Relaxed structures from a DFT study of Cu on Ga's site at the perfect basal screw dislocation in GaN (P63mc)

They can include metastable forms and reference structures, such as a clean host or a free molecule. Learned potentials proposed many of the starting structures, and made any amorphous part.

The defect in the perfect supercell (CuGa287N288, charge -2), relaxed in r2SCAN:
576
Lattice="16.5425 -15.5511 0 16.5425 15.5511 0 0 0 12.7345" pbc="T T T"
N 18.382 -13.446 0.001
Ga 14.718 -12.97 0.001
N 14.7 -11.005 0.001
N 20.241 -10.984 0.001
Ga 12.868 -10.374 0.001
Ga 18.381 -10.409 0.001
N 12.861 -8.416 0.001
N 18.382 -8.425 0.001
N 23.9 -8.416 0.001
Ga 9.185 -7.778 0.001
Ga 14.701 -7.781 0.001
Ga 20.217 -7.793 0.001
N 9.186 -5.826 0.001
N 14.7 -5.824 0.001
N 20.22 -5.83 0.001
N 25.738 -5.826 0.001
Ga 7.344 -5.181 0.001
Ga 12.862 -5.189 0.001
Ga 18.381 -5.197 0.001
Ga 23.9 -5.189 0.001
N 7.348 -3.233 0.001
N 12.864 -3.235 0.001
N 18.381 -3.239 0.001
N 23.897 -3.235 0.001
N 29.407 -3.235 0.001
Ga 3.667 -2.562 0.001
Ga 9.179 -2.592 0.001
Ga 14.703 -2.601 0.001
Ga 20.22 -2.602 0.001
Ga 25.738 -2.596 0.001
N 3.786 -0.683 0.001
N 9.194 -0.64 0.001
N 14.705 -0.647 0.001
N 20.218 -0.648 0.001
N 25.729 -0.643 0.001
N 31.238 -0.643 0.001
Ga 7.337 -0.009 0.001
Ga 12.865 -0.007 0.001
Ga 18.381 -0.01 0.001
Ga 23.895 -0.007 0.001
Ga 29.421 -0.004 0.001
N 12.869 1.946 0.001
N 18.381 1.942 0.001
N 23.892 1.947 0.001
N 7.358 1.951 0.001
N 29.406 1.953 0.001
Ga 3.656 2.578 0.001
Ga 9.187 2.585 0.001
Ga 14.705 2.584 0.001
Ga 20.219 2.583 0.001
Ga 25.733 2.587 0.001
N 9.197 4.542 0.001
N 14.707 4.535 0.001
N 20.218 4.533 0.001
N 25.729 4.54 0.001
Ga 7.353 5.176 0.001
Ga 12.869 5.178 0.001
Ga 18.381 5.175 0.001
Ga 23.893 5.178 0.001
N 12.869 7.128 0.001
N 18.381 7.121 0.001
N 23.892 7.128 0.001
Ga 9.194 7.771 0.001
Ga 14.708 7.769 0.001
Ga 20.217 7.77 0.001
N 14.705 9.713 0.001
N 20.22 9.711 0.001
Ga 12.876 10.368 0.001
Ga 18.381 10.373 0.001
N 18.381 12.299 0.001
Ga 14.716 12.961 0.001
N 15.617 -13.595 1.597
Ga 17.473 -12.973 1.574
N 11.942 -11.007 1.593
N 17.451 -10.984 1.61
Ga 15.624 -10.373 1.595
Ga 21.141 -10.373 1.591
N 10.104 -8.418 1.593
N 15.617 -8.41 1.593
N 21.144 -8.41 1.597
Ga 11.944 -7.781 1.593
Ga 17.463 -7.793 1.59
Ga 22.979 -7.781 1.593
N 6.433 -5.832 1.592
N 11.943 -5.826 1.593
N 17.461 -5.83 1.593
N 22.98 -5.825 1.593
Ga 10.103 -5.186 1.592
Ga 15.623 -5.194 1.593
Ga 21.14 -5.194 1.592
Ga 26.659 -5.186 1.593
N 4.596 -3.251 1.6
N 10.107 -3.234 1.592
N 15.623 -3.237 1.593
N 21.139 -3.237 1.592
N 26.653 -3.234 1.593
Ga 6.417 -2.582 1.591
Ga 11.942 -2.596 1.592
Ga 17.461 -2.603 1.592
Ga 22.978 -2.599 1.593
Ga 28.498 -2.592 1.592
N 6.454 -0.637 1.608
N 11.95 -0.643 1.593
N 17.462 -0.648 1.592
N 22.974 -0.645 1.593
N 28.483 -0.64 1.592
Ga 4.569 -0.009 1.566
Ga 10.106 -0.005 1.592
Ga 15.623 -0.009 1.592
Ga 21.138 -0.009 1.593
Ga 26.654 -0.004 1.592
Ga 32.204 -0.01 1.584
N 10.114 1.95 1.593
N 15.625 1.944 1.593
N 21.137 1.944 1.593
N 4.604 1.956 1.595
N 26.648 1.95 1.593
Ga 6.427 2.583 1.592
Ga 11.948 2.586 1.593
Ga 17.462 2.583 1.593
Ga 22.975 2.585 1.593
Ga 28.493 2.587 1.591
N 6.443 4.545 1.595
N 11.952 4.539 1.593
N 17.463 4.532 1.593
N 22.974 4.536 1.593
Ga 10.112 5.179 1.592
Ga 15.626 5.177 1.593
Ga 21.137 5.176 1.592
Ga 26.65 5.179 1.592
N 10.115 7.133 1.593
N 15.625 7.124 1.593
N 21.137 7.124 1.593
Ga 11.953 7.773 1.592
Ga 17.463 7.771 1.592
Ga 22.972 7.772 1.592
N 11.952 9.724 1.593
N 17.463 9.712 1.593
Ga 15.629 10.367 1.591
Ga 21.132 10.366 1.592
N 15.617 12.3 1.59
Ga 17.468 12.99 1.585
N 0.867 -0.682 1.679
Ga 1.829 -0.009 3.146
N 18.38 -13.594 3.189
Ga 14.709 -12.969 3.18
N 14.697 -11.007 3.187
N 20.221 -11.004 3.185
Ga 12.865 -10.374 3.185
Ga 18.379 -10.373 3.184
N 12.861 -8.416 3.185
N 18.384 -8.41 3.188
N 23.901 -8.416 3.185
Ga 9.185 -7.778 3.184
Ga 14.702 -7.782 3.185
Ga 20.221 -7.782 3.185
N 9.187 -5.826 3.185
N 14.701 -5.825 3.186
N 20.221 -5.824 3.185
N 25.737 -5.825 3.185
Ga 7.345 -5.182 3.183
Ga 12.863 -5.189 3.184
Ga 18.38 -5.195 3.183
Ga 23.9 -5.189 3.185
N 7.352 -3.234 3.184
N 12.865 -3.235 3.184
N 18.381 -3.238 3.184
N 23.897 -3.235 3.185
N 29.41 -3.234 3.185
Ga 3.671 -2.59 3.178
Ga 9.184 -2.593 3.184
Ga 14.703 -2.6 3.184
Ga 20.22 -2.602 3.184
Ga 25.738 -2.595 3.185
N 3.682 -0.643 3.189
N 9.201 -0.641 3.189
N 14.706 -0.646 3.184
N 20.218 -0.647 3.184
N 25.73 -0.642 3.185
N 31.224 -0.636 3.191
Ga 7.354 -0.002 3.185
Ga 12.866 -0.006 3.184
Ga 18.381 -0.01 3.184
Ga 23.895 -0.006 3.184
Ga 29.41 -0.002 3.186
N 12.869 1.947 3.185
N 18.381 1.943 3.185
N 23.892 1.947 3.185
N 7.361 1.955 3.187
N 29.401 1.955 3.186
Ga 3.67 2.581 3.174
Ga 9.191 2.588 3.185
Ga 14.706 2.585 3.184
Ga 20.218 2.584 3.184
Ga 25.733 2.587 3.184
N 9.198 4.543 3.186
N 14.707 4.536 3.185
N 20.218 4.534 3.185
N 25.729 4.541 3.185
Ga 7.355 5.178 3.184
Ga 12.87 5.179 3.184
Ga 18.381 5.176 3.185
Ga 23.892 5.179 3.185
N 12.87 7.13 3.185
N 18.381 7.123 3.185
N 23.891 7.13 3.185
Ga 9.195 7.772 3.185
Ga 14.709 7.773 3.185
Ga 20.217 7.77 3.185
N 14.707 9.719 3.186
N 20.22 9.712 3.186
Ga 12.875 10.369 3.184
Ga 18.382 10.368 3.182
N 18.387 12.301 3.188
Ga 14.717 12.97 3.175
N 15.622 -13.599 4.777
Ga 17.466 -12.969 4.77
N 11.941 -11.007 4.778
N 17.46 -11.005 4.779
Ga 15.624 -10.377 4.775
Ga 21.137 -10.375 4.774
N 10.104 -8.417 4.777
N 15.621 -8.416 4.777
N 21.142 -8.415 4.777
Ga 11.944 -7.781 4.776
Ga 17.462 -7.783 4.776
Ga 22.979 -7.782 4.776
N 6.431 -5.828 4.776
N 11.944 -5.826 4.777
N 17.46 -5.825 4.777
N 22.979 -5.826 4.776
Ga 10.104 -5.186 4.776
Ga 15.622 -5.191 4.777
Ga 21.14 -5.191 4.776
Ga 26.659 -5.186 4.776
N 4.597 -3.235 4.778
N 10.109 -3.234 4.776
N 15.623 -3.236 4.776
N 21.139 -3.236 4.777
N 26.654 -3.234 4.777
Ga 6.428 -2.59 4.774
Ga 11.944 -2.597 4.776
Ga 17.462 -2.601 4.776
Ga 22.978 -2.598 4.776
Ga 28.498 -2.591 4.775
N 0.927 -0.635 4.79
N 6.439 -0.639 4.779
N 11.953 -0.643 4.778
N 17.462 -0.647 4.776
N 22.973 -0.645 4.776
N 28.48 -0.64 4.78
Ga 4.59 -0.003 4.768
Ga 10.111 -0.003 4.777
Ga 15.624 -0.008 4.776
Ga 21.137 -0.008 4.776
Ga 26.651 -0.004 4.778
Ga 32.176 -0.009 4.767
N 15.625 1.944 4.776
N 21.136 1.944 4.776
N 4.599 1.955 4.776
N 10.116 1.951 4.777
N 26.646 1.951 4.777
Ga 6.431 2.587 4.775
Ga 11.95 2.588 4.777
Ga 17.462 2.584 4.776
Ga 22.975 2.586 4.776
Ga 28.491 2.588 4.776
N 6.438 4.545 4.777
N 11.953 4.54 4.777
N 17.463 4.534 4.777
N 22.973 4.537 4.776
Ga 10.113 5.18 4.777
Ga 15.626 5.178 4.776
Ga 21.136 5.178 4.777
Ga 26.649 5.18 4.777
N 10.116 7.134 4.777
N 15.626 7.127 4.777
N 21.136 7.126 4.777
Ga 11.954 7.774 4.776
Ga 17.463 7.773 4.776
Ga 22.972 7.774 4.776
N 11.952 9.726 4.777
N 17.463 9.718 4.777
Ga 15.63 10.372 4.774
Ga 21.132 10.37 4.774
N 15.626 12.319 4.774
Ga 17.471 12.972 4.767
N 18.383 -13.592 6.368
Ga 14.71 -12.969 6.368
N 14.7 -11.008 6.368
N 20.222 -11.005 6.368
Ga 12.866 -10.374 6.368
Ga 18.38 -10.377 6.368
N 12.863 -8.417 6.368
N 18.382 -8.416 6.368
N 23.901 -8.416 6.368
Ga 9.186 -7.778 6.368
Ga 14.703 -7.784 6.368
Ga 20.22 -7.784 6.368
N 9.187 -5.826 6.368
N 14.701 -5.826 6.368
N 20.22 -5.826 6.368
N 25.737 -5.825 6.368
Ga 7.346 -5.183 6.368
Ga 12.863 -5.19 6.368
Ga 18.381 -5.192 6.368
Ga 23.899 -5.189 6.368
N 7.353 -3.233 6.368
N 12.866 -3.235 6.368
N 18.381 -3.236 6.368
N 23.896 -3.235 6.368
N 29.412 -3.232 6.368
Ga 3.674 -2.588 6.368
Ga 9.186 -2.593 6.368
Ga 14.703 -2.599 6.368
Ga 20.22 -2.6 6.368
Ga 25.737 -2.595 6.368
N 3.685 -0.637 6.368
N 9.195 -0.64 6.368
N 14.707 -0.645 6.368
N 20.218 -0.646 6.368
N 25.726 -0.642 6.368
N 31.246 -0.637 6.368
Ga 1.839 -0.001 6.368
Ga 7.349 -0.002 6.368
Ga 12.869 -0.006 6.368
Ga 18.381 -0.009 6.368
Ga 23.893 -0.006 6.368
Ga 29.415 -0.004 6.368
N 12.871 1.948 6.368
N 18.381 1.943 6.368
N 23.891 1.948 6.368
N 7.357 1.954 6.368
N 29.405 1.952 6.368
Ga 3.676 2.585 6.368
Ga 9.19 2.588 6.368
Ga 14.707 2.585 6.368
Ga 20.218 2.584 6.368
Ga 25.731 2.588 6.368
N 9.196 4.543 6.368
N 14.708 4.537 6.368
N 20.218 4.534 6.368
N 25.727 4.542 6.368
Ga 7.354 5.179 6.368
Ga 12.871 5.181 6.368
Ga 18.381 5.178 6.368
Ga 23.892 5.18 6.368
N 12.871 7.132 6.368
N 18.381 7.126 6.368
N 23.891 7.131 6.368
Ga 9.195 7.772 6.368
Ga 14.71 7.776 6.368
Ga 20.217 7.774 6.368
N 14.709 9.725 6.368
N 20.218 9.721 6.368
Ga 12.874 10.369 6.368
Ga 18.38 10.373 6.368
N 18.381 12.317 6.368
Ga 14.716 12.964 6.368
N 0.927 -0.635 7.946
N 15.622 -13.599 7.959
Ga 17.466 -12.969 7.966
N 11.941 -11.007 7.959
N 17.46 -11.005 7.957
Ga 15.624 -10.377 7.961
Ga 21.137 -10.375 7.962
N 10.104 -8.417 7.96
N 15.621 -8.416 7.96
N 21.142 -8.415 7.959
Ga 11.944 -7.781 7.96
Ga 17.462 -7.784 7.96
Ga 22.979 -7.782 7.96
N 6.431 -5.828 7.96
N 11.944 -5.826 7.96
N 17.46 -5.825 7.959
N 22.979 -5.826 7.96
Ga 10.104 -5.186 7.96
Ga 15.622 -5.191 7.96
Ga 21.14 -5.191 7.96
Ga 26.659 -5.186 7.96
N 4.597 -3.235 7.958
N 10.109 -3.234 7.96
N 15.623 -3.236 7.96
N 21.139 -3.236 7.96
N 26.654 -3.234 7.959
Ga 6.428 -2.591 7.961
Ga 11.944 -2.597 7.96
Ga 17.462 -2.601 7.96
Ga 22.978 -2.598 7.96
Ga 28.498 -2.591 7.961
N 6.439 -0.639 7.957
N 11.953 -0.643 7.958
N 17.462 -0.647 7.96
N 22.973 -0.645 7.96
N 28.48 -0.64 7.956
Ga 4.59 -0.003 7.968
Ga 10.111 -0.003 7.958
Ga 15.624 -0.008 7.96
Ga 21.137 -0.008 7.96
Ga 26.651 -0.004 7.958
Ga 32.176 -0.009 7.969
N 15.625 1.944 7.96
N 21.136 1.944 7.96
N 4.599 1.955 7.96
N 10.116 1.951 7.959
N 26.646 1.951 7.959
Ga 6.431 2.587 7.961
Ga 11.95 2.588 7.959
Ga 17.462 2.584 7.96
Ga 22.975 2.586 7.96
Ga 28.491 2.588 7.96
N 6.438 4.545 7.959
N 11.953 4.54 7.959
N 17.463 4.534 7.96
N 22.973 4.537 7.96
Ga 10.113 5.18 7.96
Ga 15.626 5.178 7.96
Ga 21.136 5.178 7.96
Ga 26.649 5.18 7.96
N 10.116 7.134 7.96
N 15.626 7.127 7.959
N 21.137 7.126 7.959
Ga 11.954 7.774 7.96
Ga 17.463 7.773 7.96
Ga 22.972 7.774 7.96
N 11.952 9.726 7.96
N 17.463 9.718 7.958
Ga 15.63 10.372 7.962
Ga 21.132 10.37 7.962
N 15.626 12.319 7.962
Ga 17.471 12.971 7.969
N 18.38 -13.594 9.547
N 14.697 -11.007 9.549
N 18.384 -8.41 9.548
N 3.683 -0.643 9.547
N 9.201 -0.641 9.546
N 31.224 -0.636 9.545
Ga 29.41 -0.002 9.55
N 7.361 1.955 9.549
N 29.401 1.955 9.55
N 14.707 9.719 9.55
N 20.22 9.712 9.55
N 18.387 12.3 9.548
Ga 14.709 -12.969 9.556
N 20.222 -11.004 9.551
Ga 12.865 -10.374 9.551
Ga 18.379 -10.373 9.552
N 12.861 -8.416 9.551
N 23.901 -8.416 9.551
Ga 9.185 -7.778 9.552
Ga 14.702 -7.782 9.552
Ga 20.221 -7.782 9.551
N 9.187 -5.826 9.551
N 14.701 -5.825 9.551
N 20.221 -5.824 9.551
N 25.737 -5.825 9.551
Ga 7.345 -5.182 9.553
Ga 12.863 -5.189 9.552
Ga 18.38 -5.195 9.553
Ga 23.9 -5.189 9.552
N 7.352 -3.234 9.552
N 12.865 -3.235 9.552
N 18.381 -3.238 9.552
N 23.897 -3.235 9.551
N 29.41 -3.234 9.551
Ga 3.671 -2.59 9.558
Ga 9.184 -2.593 9.552
Ga 14.703 -2.6 9.552
Ga 20.22 -2.602 9.552
Ga 25.738 -2.595 9.552
N 14.706 -0.646 9.552
N 20.218 -0.647 9.552
N 25.73 -0.642 9.552
Ga 1.829 -0.009 9.59
Ga 7.354 -0.002 9.551
Ga 12.866 -0.006 9.552
Ga 18.381 -0.01 9.552
Ga 23.895 -0.006 9.552
N 12.869 1.947 9.551
N 18.381 1.943 9.552
N 23.892 1.947 9.552
Ga 3.67 2.581 9.562
Ga 9.191 2.588 9.551
Ga 14.706 2.585 9.552
Ga 20.218 2.584 9.552
Ga 25.733 2.587 9.552
N 9.198 4.543 9.55
N 14.707 4.536 9.551
N 20.218 4.534 9.551
N 25.729 4.541 9.552
Ga 7.355 5.178 9.552
Ga 12.87 5.179 9.552
Ga 18.381 5.176 9.552
Ga 23.892 5.179 9.552
N 12.87 7.13 9.552
N 18.381 7.123 9.551
N 23.891 7.13 9.551
Ga 9.195 7.772 9.552
Ga 14.709 7.773 9.552
Ga 20.217 7.77 9.552
Ga 12.875 10.369 9.552
Ga 18.382 10.367 9.553
Ga 14.717 12.97 9.561
N 15.617 -13.595 11.139
N 11.942 -11.007 11.143
N 17.451 -10.984 11.127
Ga 15.624 -10.373 11.141
Ga 21.141 -10.372 11.145
N 10.104 -8.418 11.143
N 15.617 -8.41 11.143
N 21.144 -8.41 11.139
Ga 11.944 -7.781 11.144
Ga 17.463 -7.793 11.146
Ga 22.979 -7.781 11.143
N 6.433 -5.832 11.144
N 11.943 -5.826 11.143
N 17.461 -5.83 11.143
N 22.98 -5.825 11.143
Ga 10.103 -5.186 11.144
Ga 15.623 -5.194 11.143
Ga 21.14 -5.194 11.145
Ga 26.659 -5.186 11.143
N 4.596 -3.251 11.136
N 10.107 -3.234 11.144
N 15.623 -3.237 11.143
N 21.139 -3.237 11.144
N 26.653 -3.234 11.143
Ga 6.417 -2.582 11.145
Ga 11.942 -2.596 11.144
Ga 17.461 -2.603 11.144
Ga 22.978 -2.599 11.143
Ga 28.498 -2.592 11.144
N 0.866 -0.684 11.053
N 6.455 -0.637 11.127
N 11.95 -0.643 11.143
N 17.462 -0.648 11.144
N 22.974 -0.645 11.143
N 28.483 -0.64 11.144
Ga 10.106 -0.005 11.144
Ga 15.623 -0.009 11.144
Ga 21.138 -0.009 11.144
Ga 26.654 -0.004 11.144
N 10.114 1.95 11.143
N 15.625 1.944 11.143
N 21.137 1.944 11.143
N 4.604 1.956 11.142
N 26.648 1.95 11.143
Ga 6.427 2.583 11.144
Ga 11.947 2.586 11.143
Ga 17.462 2.583 11.143
Ga 22.975 2.585 11.143
Ga 28.493 2.587 11.145
N 6.443 4.545 11.141
N 11.952 4.539 11.143
N 17.463 4.532 11.143
N 22.974 4.536 11.143
Ga 10.112 5.179 11.144
Ga 15.626 5.176 11.143
Ga 21.137 5.176 11.144
Ga 26.65 5.179 11.144
N 10.115 7.133 11.143
N 15.625 7.124 11.143
N 21.137 7.124 11.143
Ga 11.953 7.773 11.144
Ga 17.463 7.771 11.144
Ga 22.972 7.772 11.144
N 11.952 9.724 11.143
N 17.463 9.711 11.143
Ga 15.629 10.366 11.145
Ga 21.132 10.366 11.144
N 15.617 12.3 11.146
Ga 17.473 -12.973 11.162
Ga 4.569 -0.009 11.169
Ga 32.203 -0.01 11.153
Ga 17.468 12.989 11.151
Cu 1.84 0.072 12.727
